Hf-N bond-breaking reaction in wet etching of an oxidized hafnium nitride surface (modeled as the cluster Hf(OH)$_3$-NH$_2$) by aqueous HF$_2$⁻, 3 added explicit waters, c(etchant) = 1 mol/L, via initial addition of the new group to the metal / LC-ωPBE-D3(BJ)/SMD//B3LYP-D4 (remark: this method missed its lab check; the change with temperature is unreliable; the metal has fewer neighbors than in many solids, so may react far more easily than its film; the metal may hold too few waters; ωB97M-V's barriers on metals are below measured ones) / log10 of the Eyring rate constant per bond (s⁻¹) at 80 °C and 1 M etchant: 4.5
gas-phase reaction TiCpH3 → TiCpH2 + H / ωB97M(2)//PBE0-D3(BJ) (remark: not checked against measurements) / bond strength as the dissociation enthalpy at T = 298 K: 237.3 kJ/mol
InGaZnO$_4$ in P2/m, W–vacancy complex ($\mathrm{W_{In}}$–$\mathrm{V_{In}}$), Ga and Zn ordered in rows, charge +2, spin 1, on the In site with 6 O at a mean 2.19 Å and the In site with 6 O at a mean 2.19 Å, about C2 symmetry, nucleus: Ga with 5 O at 1.87 to 2.21 Å, 3.83 Å from the atom with the most spin, mean of 2 alike / PBEsol on HSE06 geometries (remark: the isotropic part lacks core polarization) / isotropic hyperfine parameter a(⁶⁹Ga): -7.13 MHz / ⁶⁹Ga anisotropic hyperfine parameter b (A∥ = a + 2b): 0.08 MHz
AlH3(N(CH3)3) adsorbed on Al/Ni-terminated NiAl(110) precovered with 4.3 CO per nm², 0.94 nm² cell / optB88-vdW//rev-vdW-DF2 (remark: the same calculation in rev-vdW-DF2 missed its lab check on clean surfaces) / surface binding energy of the adsorbate, E$_b$ (negative if bound): -2.03 eV / ΔE$_{ads}$ relative to the clean surface (positive = weaker adsorption): -0.20 eV
V–Re pair (neutral atoms, isolated), energies in the center-of-mass system, classical scattering by the repulsive branch of the lowest state identified / scalar-relativistic r2SCAN (remark: not checked against measurements) / elastic momentum-transfer cross section Q$_m$ at 100 eV: 3.82 Å² / elastic momentum-transfer cross section Q$_m$ at 300 eV: 2.57 Å² / elastic momentum-transfer cross section Q$_m$ at 1000 eV: 1.51 Å² / elastic momentum-transfer cross section Q$_m$ at 3000 eV: 0.821 Å²
Si–N bond cleavage by aqueous OH⁻ in the silicon nitride cluster model Si(OH)$_3$-N(SiH$_3$)$_2$, 3 extra explicit H2O, [etchant] = 1 M, associative pathway / r2SCAN-D4/SMD//B3LYP-D4 (remark: this method missed its lab check; ωB97M-V's Si-N barriers are far below those from measured etch rates) / effective activation Gibbs energy at 25 °C (maximum rise above the lowest preceding minimum, reactants included): 71.1 kJ/mol / log10 of the Eyring rate constant per bond (s⁻¹) at 25 °C and 1 M etchant: 0.3
Si(001)-2×1 with adsorbed H on all spectator sites, band of the bend of GeH bonded to two Si (mixed with the bend of H bonded to Ge and Si; the higher in wavenumber of 2 such; one mode per cell) at the reacting site after the step Cl* + H* → HCl(g) (with both atoms from the first of two neighbouring top atoms that aren't dimerised (SiH-Cl and GeH-H); each site atom also has an outer H), simulation cell of 2.4 nm² / r2SCAN+rVV10 (remark: the product may have lower forms) / ω$_{harm}$: 568 cm^-1 / ω$_{harm}$ (D in place of H): 403 cm^-1
gaseous Ti(C18H15As)Cl4 (C18H15As has SMILES c1ccc([As](c2ccccc2)c2ccccc2)cc1), from the crystal with space group P21/c, 4 formula units per primitive cell / rev-vdW-DF2 / μ: 6.03 D / d$_{avg}$(Ti–Cl): 2.221 Å / d$_{avg}$(Ti–As): 2.839 Å
4H-SiC in P63mc, O migration by the interstitial mechanism, path: the lowest for long-range travel within one plane, charge 0 / PBEsol (remark: a rival form or path lies close; not checked against measurements) / migration volume (positive if pressure raises the barrier): 0.3 Å^3 / biaxial strain sensitivity of the activation energy for migration, (001) plane, tension positive: -290 meV/% / lowest (signed) strain coefficient of the migration energy among orientations, under uniaxial tension along [100]: -132 meV/% / largest (most positive) strain coefficient of the migration energy among orientations, under uniaxial tension along [100]: -104 meV/%
monoclinic HfO2 in P21/c, C on O's site next to C on O's site, charge +1, spin 1/2, on the O site with 3 Hf at a mean 2.08 Å and the O site with 3 Hf at a mean 2.08 Å, about C1 symmetry / HSE06 / spin population summed over all C atoms: 0.54 electrons / spin population summed over all Hf atoms: 0.29 electrons / spin population summed over all O atoms: 0.17 electrons
Ta$_4$N$_3$ in I4/mmm, $\mathrm{Ni_{i}}$ migration, atomically ordered alloy / HSE06 on r2SCAN geometries (remark: not checked against measurements; a lower path may be missing; a hybrid on so coarse a k-mesh is unreliable in a metal) / E$_m$ in the (001) plane: 4.35 eV
Sn at the Σ3 (112)[1$\bar{1}$0] symmetric tilt grain boundary (coherent twin) in bcc Mo, substitutional solute on the Mo site, 8.22 atoms nm⁻² / r2SCAN + Landauer transport (remark: this method missed its lab check on pure metals' clean boundaries; the solute changed the boundary's structure; may not be converged) / excess specific resistance relative to the clean boundary: 0.544 fΩ m² / resistance–area product (RA): 1.20 fΩ m² / mean reflection coefficient for electrons: 59.1 % / Landauer conductance per unit area: 0.4906 ×10¹⁵ S/m²
wurtzite AlN co-doped with Ca (8.33% of cation sites) and Hf (8.33% of cation sites), (0001) film, equibiaxial strain -1%, one SQS realization, cell contents Al$_{40}$Ca$_4$Hf$_4$N$_{48}$ / PBEsol (remark: not checked against measurements) / longitudinal sound velocity v$_{33}$^D: 8.77 km/s
gaseous Zr(NEtMe), name: (ethylmethylamido)zirconium / ωB97M-V//ωB97X-D3(BJ) (remark: a ground state's spin is unsure) / spin degeneracy of the electronic ground state: 2
amorphous In-Ga-Zn-O (In:Ga:Zn = 2:1:3), O atom (bonded to 1 In, 1 Ga and 2 Zn; to 2 In and 2 Zn without the defect; 2.79 Å from the defect) at an O vacancy (charge +2; the missing O was bonded to 1 In and 2 Zn; nearest metals Zn at 2.2 Å, Zn at 2.3 Å, In at 2.4 Å, Zn at 3.1 Å and In at 3.1 Å) / r²SCAN (remark: such values missed their lab check; a learned potential made the glass) / ¹⁷O quadrupole coupling constant (C_Q): -2.64 MHz / quadrupolar asymmetry parameter η$_Q$: 0.34
α-Al$_2$O$_3$ in R$\bar{3}$c, N interstitial defect ($\mathrm{N_{i}}$), charge 0, spin 1/2, about C1 symmetry, nucleus: O with 4 Al at 1.86 to 1.99 Å, 2.52 Å from the atom with the most spin / PBEsol on HSE06 geometries / isotropic part of the ¹⁷O hyperfine tensor: -4.21 MHz / anisotropic ¹⁷O hyperfine coupling constant b (A∥ = a + 2b): -2.08 MHz / eQV_zz/h at the ¹⁷O nucleus: 2.02 MHz / ∫(ρ↑ − ρ↓) dV over the atom's Voronoi cell: 0.012 electrons